First-principles data

At the r2SCAN+D3(BJ) level, the tetragonal SrAuP (100) surface (I4₁md) (6.4-Å-thick slab) (remark: doubtful) shows a WF of 3.50 eV.
At the PBEsol level, a neutral V_{Al} center in tetragonal ordered In₀.₂₅Ga₀.₅Al₀.₂₅Sb (P4̄2m) (32-atom cell, μi = μi(pure element)) shows a ΔEf of 2.12 eV.
According to PBEsol+DMFT, Nb3VMo2Si2 (Pmm2) has a calculated band gap of 0.00 eV.
According to r²SCAN, an Ag_{Cu} center in orthorhombic CaCuPtO₄ (Imma) (1/4 substitution) (remark: doubtful: the moment doesn't fit the electron count, so bands are partly filled on this k-mesh) has a net spin magnetization integrated over the cell of 3.332 Bohr magnetons and a largest local spin magnetic moment μ_spin of 0.618 Bohr magnetons.